Calculated properties

Within r2SCAN, He trapped at a vacancy of Os in OsAl in Pm-3m (remark: not checked against measurements) is found to have a common logarithm of the vacancy content per matrix atom that puts half of the He in He–vacancy complexes at 100 °C of -46.0, a common logarithm of the vacancy content per matrix atom that puts half of the He in He–vacancy complexes at 400 °C of -25.4 and a common logarithm of the vacancy content per matrix atom that puts half of the He in He–vacancy complexes at 800 °C of -15.9.